Calculated properties

Compound; Theory; Remark; Result
melt-quenched amorphous 86.2SiO2·6.4B2O3·7.4SrO; r²SCAN+rVV10; a learned potential made the glass; "material density 2.256 g/cm^3; Young's modulus of elasticity 50.993 GPa; average cation CN 4.014; mean bond length 1.706 Å; formation energy relative to the pure elements -2.928 eV atom⁻¹"
amorphous Sb5S73Te22; r²SCAN+rVV10; a learned potential made the glass; material density 3.34 g/cm^3